Formula & Case & Method & Remark & Log10 of the forward rate constant in s⁻¹ (200 °C) & Log10 of the forward rate constant in s⁻¹ (300 °C) & Log10 of the forward rate constant in s⁻¹ (400 °C) \\
\hline
reaction Ni(iPr-amd)2* → Ni(iPr-amd)* + iPr-amd* on Ni/Si-terminated NiSi(111) precovered with 1.3 N(CH3)2 per nm² & 1.54 nm² cell, iPr-amd: N,N'-diisopropylacetamidinate & harmonic transition-state theory on r2SCAN+rVV10//rev-vdW-DF2 & the same calculation in rev-vdW-DF2 missed its lab check on clean surfaces' barriers; the layer rearranges into a higher form than its reference, and a lower one may exist; the surface itself rearranges; DFT didn't follow the whole path; may be too fast, as any rise to the separated fragments isn't counted & 4.8 & 6.1 & 7.0 \\